Simulation summary

| compound | symmetry | theory | result |
|---|---|---|---|
| rhombohedral CdMn3Cl8 | R-3m, no. 166 | HSE06 hybrid DFT | maximum absolute site-projected moment within Mn spheres 4.51 Bohr magnetons |
| monoclinic K3CaCr2O8H | C2/m, no. 12 | HSE06 hybrid DFT | maximum absolute site-projected moment within Cr spheres 0.77 Bohr magnetons |
| monoclinic SrCoSeO6 | C2, no. 5 | HSE06 hybrid DFT | maximum absolute site-projected moment within Co spheres 0.90 Bohr magnetons |
| monoclinic LiMnBr3 | P21/m, no. 11 | HSE06 hybrid DFT | maximum absolute site-projected moment within Mn spheres 4.49 Bohr magnetons |
| monoclinic K2Cu2MnCl6 | C2/m, no. 12 | HSE06 hybrid DFT | maximum absolute site-projected moment within Mn spheres 4.48 Bohr magnetons |
| tetragonal CrGeSbO6 | P42nm, no. 102 | HSE06 hybrid DFT | maximum absolute site-projected moment within Cr spheres 2.45 Bohr magnetons |
| rhombohedral Cs4IrO6 | R-3c, no. 167 | HSE06 hybrid DFT | maximum absolute site-projected moment within Ir spheres 0.40 Bohr magnetons; maximum absolute site-projected moment within O spheres 0.29 Bohr magnetons |
| orthorhombic MgCo2Mn2O8 | Imm2, no. 44 | HSE06 hybrid DFT | maximum absolute site-projected moment within Mn spheres 2.66 Bohr magnetons |
| monoclinic Li2FeO3 | C2, no. 5 | HSE06 hybrid DFT | maximum absolute site-projected moment within Fe spheres 4.00 Bohr magnetons; maximum absolute site-projected moment within O spheres 0.12 Bohr magnetons |
| K3Mg2MnF9 | P-3m1 | HSE06 hybrid DFT | maximum absolute site-projected moment within Mn spheres 4.26 Bohr magnetons |
| rhombohedral BiMn2InO6 | R3, no. 146 | HSE06 hybrid DFT | maximum absolute site-projected moment within Mn spheres 4.06 Bohr magnetons |
| rhombohedral Ba2Cu2IrO6 | R-3m, no. 166 | HSE06 hybrid DFT | maximum absolute site-projected moment within Ir spheres 0.60 Bohr magnetons; maximum absolute site-projected moment within Cu spheres 0.52 Bohr magnetons; maximum absolute site-projected moment within O spheres 0.17 Bohr magnetons |
| tetragonal BiMnCrO6 | P42nm, no. 102 | HSE06 hybrid DFT | maximum absolute site-projected moment within Mn spheres 2.62 Bohr magnetons; maximum absolute site-projected moment within Cr spheres 2.41 Bohr magnetons |
| triclinic Ni(O2)2(SO4)2 | P-1, no. 2 | HSE06 hybrid DFT | maximum absolute site-projected moment within O spheres 0.56 Bohr magnetons |
| K3Cu2RhF9 | P-3m1 | HSE06 hybrid DFT | maximum absolute site-projected moment within Cu spheres 0.56 Bohr magnetons; maximum absolute site-projected moment within Rh spheres 0.23 Bohr magnetons |
| triclinic Cu6CoF12 | P-1, no. 2 | HSE06 hybrid DFT | maximum absolute site-projected moment within Co spheres 2.63 Bohr magnetons; maximum absolute site-projected moment within Cu spheres 0.63 Bohr magnetons |
| monoclinic Rb3Cd2FeCl9 | C2/m, no. 12 | HSE06 hybrid DFT | maximum absolute site-projected moment within Fe spheres 3.60 Bohr magnetons |
| Ce2Te4O11 | C2/c | HSE06 hybrid DFT | maximum absolute site-projected moment within Ce spheres 0.94 Bohr magnetons |
| cubic (NH4)2NbCl6 | Fm-3m, no. 225 | HSE06 hybrid DFT | maximum absolute site-projected moment within Nb spheres 0.64 Bohr magnetons |
| Y2FeNpO8 | Cmmm | HSE06 hybrid DFT | maximum absolute site-projected moment within Fe spheres 3.93 Bohr magnetons; maximum absolute site-projected moment within O spheres 0.14 Bohr magnetons |
| orthorhombic LiCo5F12 | Cmmm, no. 65 | HSE06 hybrid DFT | maximum absolute site-projected moment within Co spheres 2.94 Bohr magnetons; maximum absolute site-projected moment within F spheres 0.13 Bohr magnetons |
| rhombohedral Cs3Mn2Br8 | R-3m, no. 166 | HSE06 hybrid DFT | maximum absolute site-projected moment within Mn spheres 4.25 Bohr magnetons |
| monoclinic MnIn2I8 | C2/m, no. 12 | HSE06 hybrid DFT | maximum absolute site-projected moment within Mn spheres 4.63 Bohr magnetons |
| triclinic Mn6O7F5 | P1, no. 1 | HSE06 hybrid DFT | maximum absolute site-projected moment within Mn spheres 3.36 Bohr magnetons |